DFT results

When Ga replacing Al in AlCuRhTi [F4̄3m, no. 216] (1 in every 8 substituted) is calculated with SevenNet-0 (machine-learned potential), the substitution energy is 0.40 eV.
We ran DFT-HSE06 on Sb substituting for Po in Pb2Bi2S3Po2 [P-3m1] (1 in 8) (remark: doubtful: it includes the strain energy of another functional's geometry) and found that its substitution energy is 1.21 eV.
We ran optB88-vdW on Lu substituting for Hf (site 2 of 4) in Hf4S3Se4Te [P3m1] (1 in 12) (remark: doubtful: it includes the strain energy of another functional's geometry) and found that its substitution energy is 0.01 eV.
We ran r²SCAN+D3(BJ)-ATM+SOC on Ca substituting for Lu in LuH3 [P-3c1] (1 in 6) and found that its substitution energy is 1.96 eV.
We ran r²SCAN+D3(BJ) on F replacing N (next to 4 Hf and 2 Zr) in ordered Hf₀.₂Zr₀.₆Ti₀.₂N [I4mm, no. 107] (1 in every 25 substituted) and found that its substitution energy is 1.01 eV.
When Mg replacing Si in chalcopyrite zinc silicon diphosphide [I4̄2d, no. 122] (1 in every 10 substituted) is calculated with DFT-HSE06 (remark: doubtful: it includes the strain energy of another functional's geometry), the substitution energy is 2.42 eV.
When Hf replacing Sc in AsMnOSc [P4/nmm, no. 129] (1 in every 8 substituted) is calculated with DFT-PBEsol (remark: doubtful), the substitution energy is 0.55 eV.
We ran DFT (LDA) on H replacing O (2-fold site) in magnesium metavanadate [C2/m, no. 12] (1 in every 36 substituted) (remark: doubtful: it includes the strain energy of another functional's geometry) and found that its substitution energy is 3.84 eV.
When Se replacing As (site 4 of 4) in ordered In₀.₈₇₅Ga₀.₁₂₅As₀.₅Sb₀.₅ [Pm, no. 6] (1 in every 8 substituted) is calculated with DFT-r2SCAN (remark: doubtful), the substitution energy is -0.26 eV.
We ran DFT-HSE06 on Hf replacing Sn in pyrochlore lanthanum stannate (1 in every 8 substituted) (remark: doubtful: it includes the strain energy of another functional's geometry) and found that its substitution energy is -5.74 eV.
When Ga replacing Zn in Nb₆WZn [I4/mmm, no. 139] (1 in every 4 substituted) is calculated with DFT-HSE06 (remark: doubtful: it includes the strain energy of another functional's geometry), the substitution energy is -0.83 eV.
When Ta replacing Mo in powellite (calcium molybdenum oxide) (1 in every 8 substituted) is calculated with DFT-r2SCAN, the substitution energy is 0.00 eV.
When Na replacing Sr in NiO₆PtSr₂ [R3̄, no. 148] (1 in every 6 substituted) is calculated with DFT-r2SCAN, the substitution energy is 4.49 eV.
When Bi replacing W in Mo₆NbW [P4/mmm, no. 123] (1 in every 4 substituted) is calculated with DFT-HSE06 (remark: doubtful: it includes the strain energy of another functional's geometry), the substitution energy is 2.30 eV.
We ran PET-OMat-S (machine-learned potential) on Sn replacing Mg in BaGe₂Mg₂ [I4/mmm, no. 139] (1 in every 10 substituted) and found that its substitution energy is 0.70 eV.
When Cl replacing O in double perovskite Ba₂MgMoO₆ (1 in every 24 substituted) is calculated with DFT-HSE06 (remark: doubtful: it includes the strain energy of another functional's geometry), the substitution energy is 3.52 eV.
We ran DFT (LDA) on Pb replacing Cu in BaCu₂GeSe₄ [P3₁21, no. 152] (1 in every 6 substituted) (remark: doubtful: it includes the strain energy of another functional's geometry) and found that its substitution energy is 0.72 eV.
We ran r²SCAN-L on Te substituting for P in HfTiAsP [P63mc] (1 in 8) and found that its substitution energy is 2.27 eV.
We ran r²SCAN+rVV10 on Hg replacing In in ordered In₀.₂₅Al₀.₇₅As₀.₅Sb₀.₅ [Cm, no. 8] (1 in every 4 substituted) (remark: doubtful: it includes the strain energy of another functional's geometry) and found that its substitution energy is 1.27 eV.
We ran BEEF-vdW on Nb replacing Pd in B2 MnPd (1 in every 16 substituted) (remark: doubtful: it includes the strain energy of another functional's geometry) and found that its substitution energy is 1.70 eV.
When O on a lattice site in a sheet of elemental phosphorus (1 in every 48 substituted) is calculated with DFT-HSE06 (remark: doubtful: the cell isn't fully relaxed), the substitution energy is -0.27 eV.
When Zr replacing Hf (7-fold site) in AgHf₅Sn₃ [P6₃/mcm, no. 193] (1 in every 20 substituted) is calculated with OFR2 (remark: doubtful: it includes the strain energy of another functional's geometry), the substitution energy is -0.34 eV.
We ran vdW-DF3-opt2 on Bi substituting for Al in fluorite-type PtAl2 [Fm-3m] (1 in 16) and found that its substitution energy is 1.96 eV.
We ran DFT-PBEsol on Tl replacing Al in Ag₈Al₄Y [C2/m, no. 12] (1 in every 8 substituted) and found that its substitution energy is 1.32 eV.